Calculated properties

Ru(0001), with a quarter layer of O in hcp hollows (2×2), C atom (bonded to 3 H and C) of intact adsorbed HNEtMe, coverage 0.99 per nm²
functional: r2SCAN ΔSCF on r2SCAN+rVV10 geometries
remark: not checked against measurements
initial-state part of the C 1s shift (relative to C bonded to 3 H and C in gaseous HNEtMe, after adding the adsorbate-free surface's work function): 1.45 eV